Simulation summary

gas-phase oxidative addition Rh(C2H4)2(acac) + HCl → RhH(C2H4)2(acac)Cl, acac: acetylacetonate by ωB97X-D3(BJ) => q_Hirshfeld(Rh) in the first reactant 0.36 e, second reactant's reacting Cl–H bond length 1.28 Å, Mayer bond order (MBO) of the reactive Cl–H bond in the second reactant 0.99, Hirshfeld charge at the Cl center of the second reactant -0.13 e
gas-phase oxidative addition Rh(hfac)(CO) + SiH4 → RhH(SiH3)(hfac)(CO), hfac: hexafluoroacetylacetonate by ωB97X-D3(BJ) => q_Hirshfeld(Rh) in the first reactant 0.31 e, second reactant's reacting Si–H bond length 1.48 Å, Mayer bond order (MBO) of the reactive Si–H bond in the second reactant 0.96, Hirshfeld charge at the Si center of the second reactant 0.29 e
RhCl3 + HI → RhHCl3I (gas phase, oxidative addition) by ωB97X-D3(BJ) (remark: a ground state's spin is unsure) => q_Hirshfeld(Rh) in the first reactant 0.47 e
RhCl(CO)2 + SiH4 → RhH(SiH3)Cl(CO)2 (gas phase, oxidative addition) by ωB97X-D3(BJ) => q_Hirshfeld(Rh) in the first reactant 0.27 e, second reactant's reacting Si–H bond length 1.48 Å, Mayer bond order (MBO) of the reactive Si–H bond in the second reactant 0.96, Hirshfeld charge at the Si center of the second reactant 0.29 e